First-principles data

Task: estimate the r2SCAN+rVV10 result for Cs2OsO4Br2 in P1.
Answer: theoretical density 4.22 g/cm3 and cohesive energy 4.15 eV atom⁻¹

Task: estimate the DFT (r2SCAN) result for MgBe4SiP2 in R-3m.
Answer: total magnetic moment per atom 0.00 Bohr magnetons per atom